First-principles data

An I atom (bonded to Si; one of 3 alike) of intact adsorbed SiI4 on bare Si(100) slab with p(2×2) dimer buckling (at a coverage of 0.85/nm²) was studied in r2SCAN on r2SCAN+rVV10 geometries (remark: at best metastable, as a reacted form is lower; less sure, as electrons probably drifted into a level that the hole pulls down), where its Bader charge of I (with the core hole, counting its charge) equals 0.05 e and its adsorbate's gain of Bader electrons with the core hole (which overstates the charge transfer) equals 0.39. Within ωB97M-V without VV10//ωB97X-D3(BJ), gaseous SiMe3(NiPr2) (name: (diisopropylamino)trimethylsilane) (remark: not checked against measurements) is found to have a mean static electronic polarizability of 21.5 Å³. Within r2SCAN-D4//ωB97X-D3(BJ), the gas-phase dissociative electron attachment e⁻ + MoCp2Br → MoCpBr⁻ + Cp (remark: not checked against measurements) is found to have a thermochemical threshold energy at 0 K of 2.67 eV. Within r2SCAN+rVV10 with HSE06 band edges, the Hf$_{Ga}$ defect in gallium antimonide GaSb (remark: an unsure finite-size correction; spin-orbit coupling matters here, and is left out; less sure for a partly filled d or f shell; a charge may not be stable; this method missed its lab check) is found to have a transition level above valence band (+1/0) of 0.74 eV, a transition level below conduction band (+1/0) of 0.14 eV, a transition level above valence band (0/-1) of 0.82 eV and a transition level below conduction band (0/-1) of 0.06 eV.